Computed values

compound, space group, functional, result
V₃O₅F₃, Cc, r²SCAN+U, G-modulus 46.0 GPa; elastic modulus 111 GPa; Poisson's ratio 0.21; density ρ 3.91 g/cm³; bulk modulus 62.2 GPa; universal anisotropy index (5G_V/GR + KV/KR − 6) 0.22
Ba₂Mg₃GaGe₄, P4̄m2, r²SCAN, Ga quadrupolar coupling constant CQ (absolute value) 5.94 MHz; highest NQR transition frequency for Ga 2.97 MHz
UTiCl₆, C2/m, r²SCAN+U+rVV10, Cl 3p-band center vs. VBM (occupied states) -3.95 eV
Sr₂DyMoO₆, P2₁/c, r²SCAN+U, 5d-projected electron count per Dy site in the occupied bands 1.3; Dy 5d-band center vs. VBM (occupied states) -4.06 eV; 4d-projected electron count per Mo site in the occupied bands 3.5; Mo 4d-band center vs. VBM (occupied states) -4.98 eV; 2p-projected electron count per O site in the occupied bands 5.0; O 2p-band center vs. VBM (occupied states) -3.50 eV
Cu₂ZnAlTe₄, I4̄2m, r²SCAN+rVV10, cell volume per atom 26.6 Å3/atom
Ba2RuF8, C2/m, r²SCAN, 5p-projected electron count per Ba site in the occupied bands 5.9; Ba 5p-band center vs. VBM (occupied states) -10.74 eV; 4d-projected electron count per Ru site in the occupied bands 5.6; Ru 4d-band center vs. VBM (occupied states) -3.84 eV; 2p-projected electron count per F site in the occupied bands 5.7; F 2p-band center vs. VBM (occupied states) -4.07 eV
sodium aluminum hexahydride, P2₁/c, r²SCAN, electron band mass 0.45 mₑ
Zr₄Nb₂Ga₃C₃, C2/c, r²SCAN, distance between the nearest niobium and carbon atoms 2.17 Å; distance between the nearest zirconium and carbon atoms 2.30 Å; nearest-neighbour Ga–Ga distance 2.82 Å
Rb₂HPO₄·2H₂O, P2₁/c, r²SCAN, average volume of rubidium atoms by Bader partitioning 26.1 Å3; average volume of hydrogen atoms by Bader partitioning 1.6 Å3; average volume of phosphorus atoms by Bader partitioning 2.9 Å3; average volume of oxygen atoms by Bader partitioning 18.2 Å3
BaPd₂SnBi, P2₁/m, r²SCAN+rVV10, G-modulus 16.7 GPa; elastic modulus 46.7 GPa; Poisson's ratio 0.40; density ρ 8.97 g/cm³; bulk modulus 75.5 GPa; universal anisotropy index (5G_V/GR + KV/KR − 6) 5.0
TlLa₃O₆, Cmc2₁, r²SCAN + SOC, valence-band spin-splitting energy 60 meV; spin-orbit-induced spin splitting in the conduction band 0.00 meV
Sr4Mg6F19, I23, r²SCAN, mean interband ε″ (800–2500 nm) 0.54
Dy₄RhCd, F4̄3m, r²SCAN, mean Bader effective charge QB of Dy 0.95 e; mean Bader effective charge QB of Rh -2.39 e; mean Bader effective charge QB of Cd -1.38 e
YBiTe₃, P2₁/m, r²SCAN+rVV10, 5p-projected electron count per Te site in the occupied bands 4.5; Te 5p-band center vs. VBM (occupied states) -1.82 eV
Sr₅Ga₆, Cmmm, r²SCAN, bare intraband plasma frequency ħω_p 2.54 eV; smallest eigenvalue of the unscreened plasma frequency tensor 1.60 eV; energy of the lowest plasmon mode 10.86 eV; −ε1/ε2 at 633 nm 0.07; solar absorptance at zero transmittance 53 %; VLT (10 nm film) 37 %
Zr₄Zn₂S, C2/m, r²SCAN, nearest-neighbour Zn–Zn distance 2.48 Å; distance between the nearest zirconium and sulfur atoms 2.51 Å
TlCdSnCl₅, C2/c, r²SCAN+rVV10, electric field gradient Vzz at Tl 12.3 ×10²¹ V/m²; electric field gradient asymmetry η at the thallium nucleus 0.08; electric field gradient Vzz at Cd -4.49 ×10²¹ V/m²; electric field gradient asymmetry η at the cadmium nucleus 0.61; electric field gradient Vzz at Sn -7.45 ×10²¹ V/m²; electric field gradient asymmetry η at the tin nucleus 0.08
LaIn₃Te₄, R3̄m, r²SCAN+rVV10, D(EF) 0.20 per eV per atom
Sr₂Au₂In, P4/mbm, r²SCAN, nearest-neighbour Au–Au distance 2.88 Å; distance between the nearest strontium and gold atoms 3.11 Å; distance between the nearest gold and indium atoms 3.23 Å
KHgF₂, Pm, r²SCAN, cell volume per atom 22.9 Å3/atom
tr3-calcium disilicide, -, r²SCAN, "plasma energy ħω_p 2.08 eV; r.m.s. Fermi speed 3.91 ×10⁵ m/s; ρλ 53.0 ×10⁻¹⁶ Ω m²; ħω_p,min 1.82 eV; largest intraband plasma frequency 2.53 eV; product of bulk resistivity and mean free path (ρ0λ) along the optimal axis 49.0 ×10⁻¹⁶ Ω m²"
Y₂Rh₃CuSi₄, P4̄m2, r²SCAN, yttrium 4d density of states at the Fermi energy per eV per yttrium atom 0.68; rhodium 4d density of states at the Fermi energy per eV per rhodium atom 0.52; copper 3d density of states at the Fermi energy per eV per copper atom 0.17; silicon 3p density of states at the Fermi energy per eV per silicon atom 0.39
Ti₃Cr₈Al, R3m, r²SCAN, mean Bader effective charge QB of Ti 1.27 e; mean Bader effective charge QB of Cr -0.58 e; mean Bader effective charge QB of Al 0.85 e
Ir₂PdZn₉, P4/mmm, r²SCAN, cell volume per atom 13.7 Å3/atom
Mg3TiCo2, Fd-3m, r²SCAN, net magnetic moment μ 0.00 μB per atom
EuCd₂P₂, P3̄m1, r²SCAN, volume-normalised absorption cross-section of a small spherical particle in water over 400–700 nm 5.3 μm²/μm³; volume-normalised absorption cross-section of a small spherical particle in water over 700–1350 nm 2.6 μm²/μm³
V₃WFe₂, P4/mmm, r²SCAN, cell volume per atom 13.3 Å3/atom
KTi₂Cl₇, P2₁/m, r²SCAN+U+rVV10, Ti quadrupolar coupling constant CQ (absolute value) 35.4 MHz; highest NQR transition frequency for Ti 7.59 MHz
ZrGe₂O₆, P3̄1m, r²SCAN, ab-plane effective electron mass 0.97 mₑ; effective mass of electrons along the crystallographic c axis 1.3 mₑ
Mg₅PdPt₆, Immm, r²SCAN, palladium 4d density of states at the Fermi energy per eV per palladium atom 0.44; platinum 5d density of states at the Fermi energy per eV per platinum atom 0.26
Tl3SbO7, Cmcm, r²SCAN, 5p-projected electron count per Sb site in the occupied bands 1.1; barycentre of the filled part of the Sb 5p band referenced to the Fermi energy -4.51 eV; 2p-projected electron count per O site in the occupied bands 4.9; barycentre of the filled part of the O 2p band referenced to the Fermi energy -2.36 eV
ordered Ba₀.₈Sr₀.₂Cl₂, I4/m, HSE, calculated band gap 6.79 eV